First-principles data

Task: estimate the SevenNet-l3i5 (machine-learned potential) result for V$_{\mathrm{N}}^{0}$ (next to 6 Hf) in ordered Hf$_{0.75}$Zr$_{0.25}$N (Pm$\bar{3}$m) (supercell size: 32 atoms, reference: pure elements).
Answer: formation energy 2.98 eV

Task: estimate the GGA-PBE result for V$_{\mathrm{Ge}}^{0}$ (site 3 of 4) in Ge$_{6}$TeSe$_{5}$ (Cm) (supercell size: 36 atoms, reference: pure elements) (remark: doubtful: it includes the strain energy of another functional's geometry).
Answer: formation energy 0.35 eV

Task: estimate the GGA-PBEsol result for V$_{\mathrm{Se}}^{0}$ in ordered ZnSe$_{0.25}$Te$_{0.75}$ (P$\bar{4}$m2) (supercell size: 32 atoms, reference: pure elements).
Answer: formation energy 3.22 eV

Task: estimate the RPBE result for In$_{\mathrm{Ga}}^{0}$ in In$_{2}$GaSb$_{3}$ (P3m1) (supercell size: 24 atoms, reference: pure elements) (remark: doubtful: it includes the strain energy of another functional's geometry).
Answer: formation energy 0.28 eV

Q: What does GGA-PBE give for Ga$_{\mathrm{P}}^{0}$ in GaP (in the gallium-rich limit, using a cell of 32 atoms)?
A: The formation energy is 1.80 eV.

Task: estimate the PBE+D3 result for S$_{\mathrm{i}}^{0}$ in Cd$_{4}$Mg$_{2}$S$_{5}$Te (P3m1) (supercell size: 48 atoms, reference: pure elements) (remark: doubtful: it includes the strain energy of another functional's geometry).
Answer: formation energy 1.39 eV

Task: estimate the AM05 result for a neutral Zr vacancy in ZrSiTe (P4/nmm) (24-atom cell, from the pure elements) (remark: doubtful: it includes the strain energy of another functional's geometry).
Answer: formation energy 4.31 eV

Q: What does optB88-vdW give for Vac$_{\mathrm{Mg}}^{0}$ in MgVCrO$_{4}$ (Imma) (supercell size: 28 atoms, reference: pure elements) (remark: doubtful: it includes the strain energy of another functional's geometry)?
A: The formation energy is 3.98 eV.

Q: What does LDA give for V$_{\mathrm{Si}}^{0}$ (site 2 of 2) in ordered Ge$_{0.25}$Si$_{0.75}$O$_{2}$ (Cmmm) (supercell size: 24 atoms, reference: pure elements) (remark: doubtful: it includes the strain energy of another functional's geometry)?
A: The formation energy is 14.82 eV.

Task: estimate the r2SCAN+rVV10 result for V$_{\mathrm{Te}}^{0}$ (site 5 of 5) in Bi$_{2}$Sb$_{2}$STe$_{5}$ (P1) (supercell size: 30 atoms, reference: pure elements) (remark: doubtful: it includes the strain energy of another functional's geometry).
Answer: formation energy 1.33 eV

Task: estimate the GGA-PBE result for a neutral Cd vacancy (next to 3 S and 1 Se) in CdZnSSe (P3m1) (32-atom cell, from the pure elements) (remark: doubtful).
Answer: formation energy 3.33 eV

Task: estimate the r²SCAN result for Vac$_{\mathrm{Ti}}^{0}$ (site 1 of 2) in WTi$_{2}$VO$_{8}$ (Cmm2) (supercell size: 24 atoms, reference: pure elements) (remark: doubtful: it includes the strain energy of another functional's geometry).
Answer: formation energy 5.47 eV

Task: estimate the GGA-PBEsol result for a neutral Nb vacancy in HfNbCN (R3m) (28-atom cell, from the pure elements).
Answer: formation energy 3.72 eV

Q: What does r²SCAN give for V$_{\mathrm{Zn}}^{0}$ (site 1 of 2) in CdZn$_{2}$S$_{3}$ (P3m1) (supercell size: 24 atoms, reference: pure elements)?
A: The formation energy is 4.50 eV.

Task: estimate the MACE-MPA-0 (machine-learned potential) result for N$_{\mathrm{i}}^{0}$ in TaW (Cmmm) (in the tungsten-rich limit, using a cell of 32 atoms).
Answer: formation energy -0.58 eV

Task: estimate the r2SCAN+rVV10 result for Se$_{\mathrm{S}}^{0}$ (next to 3 Zr) in ZrSnS$_{2}$Se$_{2}$ (P3m1) (supercell size: 24 atoms, reference: pure elements) (remark: doubtful: it includes the strain energy of another functional's geometry).
Answer: formation energy 0.48 eV

Task: estimate the GGA-PBEsol result for V$_{\mathrm{Sn}}^{0}$ in GeSi$_{2}$C$_{2}$Sn (P3m1) (supercell size: 24 atoms, reference: pure elements).
Answer: formation energy 3.75 eV

Q: What does GGA-PBEsol give for In$_{\mathrm{Tl}}^{0}$ in TlSe-type TlInTe$_{2}$ (supercell size: 32 atoms, reference: pure elements)?
A: The formation energy is 0.29 eV.

Q: What does GGA-PBEsol give for V$_{\mathrm{Zn}}^{0}$ in PbZnO$_{2}$ (P4/nmm) (supercell size: 32 atoms, reference: pure elements)?
A: The formation energy is 2.90 eV.

Task: estimate the PET-OMat-S (machine-learned potential) result for a neutral H interstitial in Pb5Sn2S4Se3 (C2) (28-atom cell, from the pure elements).
Answer: formation energy 1.41 eV

Task: estimate the r2SCAN+SOC result for Hf$_{\mathrm{Rh}}^{0}$ in L12 HfRh$_{3}$ (in the hafnium-rich limit, using a cell of 32 atoms) (remark: doubtful: it includes the strain energy of another functional's geometry).
Answer: formation energy -1.09 eV

Q: What does r²SCAN give for V$_{\mathrm{Si}}^{0}$ in NiSi$_{2}$ (I4/mcm) ((001) biaxial strain ε = +0.8%, 24-atom cell, Si-rich limit)?
A: The formation energy is -0.14 eV.

Q: What does rev-vdW-DF2 give for V$_{\mathrm{Se}}^{0}$ (site 2 of 4) in PbCdSe$_{2}$ (P3m1) (supercell size: 32 atoms, reference: pure elements)?
A: The formation energy is 2.29 eV.

Q: What does GGA-PBE give for V$_{\mathrm{Ti}}^{0}$ in Ti$_{2}$CO (R$\bar{3}$m) (supercell size: 28 atoms, reference: pure elements) (remark: doubtful: it includes the strain energy of another functional's geometry)?
A: The formation energy is 2.90 eV.